DFT results

Tb5NiPb3 (P63/mcm) was studied in r2SCAN meta-GGA, where its number of electrons in occupied 6p states per Pb atom equals 3.1 and its centroid of the occupied Pb 6p PDOS (E_F = 0) equals -2.07 eV.

Within r2SCAN meta-GGA, La2Sc3Ge4 (P21/c) is found to have a number of electrons in occupied 5d states per La atom of 2.2, a centroid of the occupied La 5d PDOS (E_F = 0) of -2.32 eV, a number of electrons in occupied 4f states per La atom of 0.2, a centroid of the occupied La 4f PDOS (E_F = 0) of -1.51 eV, a number of electrons in occupied 3d states per Sc atom of 1.7 and a centroid of the occupied Sc 3d PDOS (E_F = 0) of -1.63 eV.

La2ScPd9 (P4/mmm) was studied in r2SCAN meta-GGA, where its number of electrons in occupied 4d states per Pd atom equals 9.3 and its centroid of the occupied Pd 4d PDOS (E_F = 0) equals -2.68 eV.

Within r2SCAN meta-GGA, Sc2TiNi2 (P4/mbm) is found to have a number of electrons in occupied 3d states per Sc atom of 1.8, a centroid of the occupied Sc 3d PDOS (E_F = 0) of -1.68 eV, a number of electrons in occupied 3d states per Ti atom of 3.0, a centroid of the occupied Ti 3d PDOS (E_F = 0) of -1.63 eV, a number of electrons in occupied 3d states per Ni atom of 8.8 and a centroid of the occupied Ni 3d PDOS (E_F = 0) of -2.34 eV.

La2IrSn (Cmcm) was studied in r2SCAN meta-GGA, where its number of electrons in occupied 5s states per Sn atom equals 1.4, its centroid of the occupied Sn 5s PDOS (E_F = 0) equals -7.29 eV, its number of electrons in occupied 5p states per Sn atom equals 2.7 and its centroid of the occupied Sn 5p PDOS (E_F = 0) equals -2.06 eV.

ScTi2Rh3 (P4/mmm) was studied in r2SCAN meta-GGA, where its number of electrons in occupied 3d states per Sc atom equals 1.8, its centroid of the occupied Sc 3d PDOS (E_F = 0) equals -2.52 eV, its number of electrons in occupied 3d states per Ti atom equals 2.7, its centroid of the occupied Ti 3d PDOS (E_F = 0) equals -2.93 eV, its number of electrons in occupied 4d states per Rh atom equals 8.3 and its centroid of the occupied Rh 4d PDOS (E_F = 0) equals -3.39 eV.

Within r2SCAN meta-GGA, CuIn3P2S2 (P-4m2) is found to have a number of electrons in occupied 3d states per Cu atom of 9.8, an occupied Cu 3d band center relative to the valence band maximum of -1.45 eV, a number of electrons in occupied 5s states per In atom of 1.0, an occupied In 5s band center relative to the valence band maximum of -6.79 eV, a number of electrons in occupied 5p states per In atom of 1.6 and a number of electrons in occupied 3p states per P atom of 3.9.

Within r2SCAN+rVV10, BeBr2 (Ibam) is found to have a number of electrons in occupied 4p states per Br atom of 5.2 and an occupied Br 4p band center relative to the valence band maximum of -1.72 eV.

Within r2SCAN+U, LaNi2O4 (C2/c) is found to have a number of electrons in occupied 5d states per La atom of 1.1, an occupied La 5d band center relative to the valence band maximum of -3.33 eV, a number of electrons in occupied 4f states per La atom of 0.2, an occupied La 4f band center relative to the valence band maximum of -2.33 eV, a number of electrons in occupied 3d states per Ni atom of 8.1 and an occupied Ni 3d band center relative to the valence band maximum of -3.61 eV.

K6AuCl5 (C2/m) was studied in r2SCAN+rVV10, where its number of electrons in occupied 3p states per K atom equals 6.0, its occupied K 3p band center relative to the valence band maximum equals -12.11 eV, its number of electrons in occupied 5d states per Au atom equals 9.9, its occupied Au 5d band center relative to the valence band maximum equals -0.89 eV, its number of electrons in occupied 3p states per Cl atom equals 5.8 and its occupied Cl 3p band center relative to the valence band maximum equals -1.71 eV.

Ca2AgAu2Zn (Ibam) was studied in r2SCAN meta-GGA, where its number of electrons in occupied 4d states per Ag atom equals 9.9, its centroid of the occupied Ag 4d PDOS (E_F = 0) equals -4.96 eV, its number of electrons in occupied 5d states per Au atom equals 9.8, its centroid of the occupied Au 5d PDOS (E_F = 0) equals -4.84 eV, its number of electrons in occupied 3d states per Zn atom equals 10 and its centroid of the occupied Zn 3d PDOS (E_F = 0) equals -7.62 eV.

Within r2SCAN meta-GGA, half-Heusler ZrNiGe is found to have a number of electrons in occupied 4d states per Zr atom of 3.1, an occupied Zr 4d band center relative to the valence band maximum of -2.02 eV, a number of electrons in occupied 3d states per Ni atom of 8.8, an occupied Ni 3d band center relative to the valence band maximum of -2.01 eV, a number of electrons in occupied 4s states per Ge atom of 1.4 and an occupied Ge 4s band center relative to the valence band maximum of -8.61 eV.